Calculated properties

RhSbSe [P213], substitutional I on the Se site (I(Se)), at the chemical potential limit most favorable to the defect by r2SCAN with HSE06 band edges (remark: further charges may be stable) => formation energy with Fermi level in mid gap 1.55 eV
ThRhGa(11-21) [P-62m], terminated by Ga over Rh by DFT-r2SCAN => work function 3.77 eV